First-principles data

We ran PET-OMat-S (machine-learned potential) on Ga3Al2P2Sb3 (space group Cm) and found that its shear modulus (VRH average) is 34.07 GPa, its Hill-averaged Young's modulus is 84.94 GPa, its ν$_{VRH}$ is 0.247, its empirical-model Hv is 5.144 GPa, its polycrystalline longitudinal sound velocity is 4.793 km s⁻¹ and its S-wave velocity of the polycrystalline material is 2.779 km s⁻¹.